Calculated properties

Task: estimate the GGA-PBEsol result for C at the Σ7 (321)[-111] symmetric tilt grain boundary in bcc Mo (one solute atom per 0.93 nm²) (remark: the same calculation in r2SCAN missed its lab check).
Answer: segregation energy at the most stable site, relative to an interstitial site in bulk Mo (negative = favorable segregation) -1.84 eV